trigonal tellurium
functional: vdW-DF2
remark: doubtful: it relaxed to a cell whose proportions differ from the given one's by over 8%
lowest optical phonon at the zone centre (negative if imaginary): 82.51 cm⁻¹

orthorhombic AlAs7Ga4In2 (Imm2, #44)
functional: PET-OMat-S+D3(BJ) (machine-learned potential)
lowest optical phonon at the zone centre (negative if imaginary): 38.25 cm⁻¹

orthorhombic CuS4TlY2 (Cmcm, #63)
functional: DFT (PBEsol)
lowest optical phonon at the zone centre (negative if imaginary): 24.43 cm⁻¹

rock-salt PbTe (Fm-3m), +2.4% biaxial strain in the (111) plane, other dimensions held
functional: DFT-LDA
lowest optical phonon at the zone centre (negative if imaginary): 15.49 cm⁻¹

delafossite CuO2Rh, sheared by +0.75% between the [0001] and [1-100] axes
functional: DFT (PBEsol)
lowest optical phonon at the zone centre (negative if imaginary): 135.6 cm⁻¹

rhombohedral C3W4 (R-3m, #166)
functional: MACE-MPA-0 (machine-learned potential)
lowest optical phonon at the zone centre (negative if imaginary): 11.89 cm⁻¹

tetragonal C2InScZn (P-4m2, #115)
functional: PET-OMAD-S (machine-learned potential)
lowest optical phonon at the zone centre (negative if imaginary): 44.22 cm⁻¹

tetragonal C3Si (P-4m2, #115), ε_biax = +4.5% in the (001) plane
functional: DFT (PBEsol)
lowest optical phonon at the zone centre (negative if imaginary): 463.0 cm⁻¹
mean electronic relative permittivity: 7.248
long-wavelength refractive index (mean over directions): 2.692

A7 antimony, at a pressure of 4.5 GPa
functional: DFT (PBEsol)
lowest optical phonon at the zone centre (negative if imaginary): 70.69 cm⁻¹

Si2CGe (P-4m2), -1% biaxial strain in the (001) plane
functional: GFN1-xTB (tight binding)
lowest optical phonon at the zone centre (negative if imaginary): 154.3 cm⁻¹

rhombohedral ordered AlP0.5As0.5 (R3m, #160)
functional: MACE-MPA-0 (machine-learned potential)
lowest optical phonon at the zone centre (negative if imaginary): 95.79 cm⁻¹

FePtNi6 (P4/mmm)
functional: SevenNet-0 (machine-learned potential)
lowest optical phonon at the zone centre (negative if imaginary): 102.8 cm⁻¹